DFT results

With r2SCAN, we obtain for WRu8 [I4/mmm] (strained +3% in shear between [001] and [110]) an electronic DOS in a window of about ±0.2 eV centered on the Fermi energy of 1.050 states/eV per atom, a strain-induced change in total energy of 9.078 meV/atom and a shear stress τ of 7.045 GPa.

With PBEsol, we obtain for La2CoSiGe [Cm] an electronic DOS in a window of about ±0.2 eV centered on the Fermi energy of 0.828 states/eV per atom.

Calculations on Ti2Ga [Cmcm] with optB86b-vdW (remark: doubtful: the average over energy may be far from the value at the Fermi level itself, and can even change the other way) yield an electronic DOS in a window of about ±0.2 eV centered on the Fermi energy of 1.039 states/eV per atom.

With r2SCAN+rVV10, we obtain for Ba4Rh2AuZn [P-6m2] an electronic DOS in a window of about ±0.2 eV centered on the Fermi energy of 0.774 states/eV per atom.

With r2SCAN+rVV10, we obtain for Mn2B [I4/mcm] (+1.5% biaxial strain in the (001) plane) an electronic DOS in a window of about ±0.2 eV centered on the Fermi energy of 0.779 states/eV per atom.

Calculations on Ag8Cd [I4/mmm] with OFR2 yield an electronic DOS in a window of about ±0.2 eV centered on the Fermi energy of 0.285 states/eV per atom.

With LDA, we obtain for ordered Ga0.5Al0.5Sb [Cm] an electronic DOS in a window of about ±0.2 eV centered on the Fermi energy of 0.391 states/eV per atom and a mean Fermi speed of 9.992 10⁵ m/s.

With r2SCAN, we obtain for Ti8Ni [I4/mmm] (at a pressure of 12 GPa) an electronic DOS in a window of about ±0.2 eV centered on the Fermi energy of 1.502 states/eV per atom.

With PBEsol, we obtain for Pd3Cd [Pm-3m] (cell parameters taken from Pd3In) an electronic DOS in a window of about ±0.2 eV centered on the Fermi energy of 0.968 states/eV per atom, a polycrystalline shear modulus in the Voigt-Reuss-Hill approximation of 41.51 GPa, an E_VRH of 114.6 GPa, a stiffness matrix element C11 of 185.9 GPa, a stiffness matrix element C12 of 145.8 GPa and a stiffness matrix element C44 of 67.32 GPa.

With r2SCAN, we obtain for Co2PtGa3 [P4/mmm] an electronic DOS in a window of about ±0.2 eV centered on the Fermi energy of 0.298 states/eV per atom.

Calculations on In2Sn7 [P-31m] (biaxial ε_∥ = +1%, (0001) plane) with PBEsol yield an electronic DOS in a window of about ±0.2 eV centered on the Fermi energy of 0.454 states/eV per atom and a mean in-plane normal stress in the tension-positive convention of 0.997 GPa.

With LDA, we obtain for Yb2Co3NiSi4 [C222] an electronic DOS in a window of about ±0.2 eV centered on the Fermi energy of 0.529 states/eV per atom.

With LDA, we obtain for CrCoPt2 [P4/mmm] (remark: doubtful) an electronic DOS in a window of about ±0.2 eV centered on the Fermi energy of 1.012 states/eV per atom, a mean Fermi speed of 3.008 10⁵ m/s, a spin polarization P close to the Fermi level of 84.54 % and a maximum atom-resolved spin moment of 2.283 μB.

Calculations on Nb6MoPd [I4/mmm] with r2SCAN yield an electronic DOS in a window of about ±0.2 eV centered on the Fermi energy of 0.731 states/eV per atom.

With mBEEF, we obtain for HfTi2N [Cmmm] an electronic DOS in a window of about ±0.2 eV centered on the Fermi energy of 0.402 states/eV per atom and a mean Fermi speed of 3.844 10⁵ m/s.

Calculations on PtPd2NiGe4 [Pm] (+4.5% strain along [001], no Poisson relaxation) with SOGGA yield an electronic DOS in a window of about ±0.2 eV centered on the Fermi energy of 0.327 states/eV per atom, a strain-induced change in total energy of 18.42 meV/atom and a longitudinal stress in uniaxial tension (+) or compression (−) of 8.414 GPa.

Calculations on HfZrAg [P4/nmm] with HSE06 yield an electronic DOS in a window of about ±0.2 eV centered on the Fermi energy of 0.339 states/eV per atom.

With BEEF-vdW, we obtain for CaRuAs [P4/nmm] an electronic DOS in a window of about ±0.2 eV centered on the Fermi energy of 0.766 states/eV per atom.

With WC, we obtain for Ag3Ga2 [C2/m] an electronic DOS in a window of about ±0.2 eV centered on the Fermi energy of 0.267 states/eV per atom.

With r2SCAN, we obtain for PdCu4 [Immm] an electronic DOS in a window of about ±0.2 eV centered on the Fermi energy of 0.299 states/eV per atom, a polycrystalline shear modulus in the Voigt-Reuss-Hill approximation of 50.17 GPa, an E_VRH of 136.8 GPa, a ν (Hill average) of 0.363, a longitudinal acoustic velocity (polycrystalline average) of 4.883 km s⁻¹ and an isotropic aggregate V_S of 2.261 km s⁻¹.

Calculations on CrRh [R-3m] with r2SCAN+SOC (remark: not the ground state; doubtful) yield an electronic DOS in a window of about ±0.2 eV centered on the Fermi energy of 1.127 states/eV per atom and a total energy with respect to the Pmma structure of 138.4 meV/atom.

Calculations on CrPt6Cu [Fm-3m] (at a pressure of 2 GPa) with r2SCAN yield an electronic DOS in a window of about ±0.2 eV centered on the Fermi energy of 1.134 states/eV per atom, a spin polarization P close to the Fermi level of 10.94 % and a maximum atom-resolved spin moment of 2.911 μB.

With LDA, we obtain for Ti2Cr [I4/mmm] (+3% (001) biaxial strain, out-of-plane dimension fixed) an electronic DOS in a window of about ±0.2 eV centered on the Fermi energy of 1.796 states/eV per atom, a mean Fermi speed of 2.351 10⁵ m/s, a strain-induced change in total energy of 24.05 meV/atom and a mean in-plane normal stress in the tension-positive convention of 9.771 GPa.

With HSE06, we obtain for FePd4Pt4 [C2/m] an electronic DOS in a window of about ±0.2 eV centered on the Fermi energy of 0.556 states/eV per atom, a spin polarization P close to the Fermi level of -55.35 % and a maximum atom-resolved spin moment of 3.792 μB.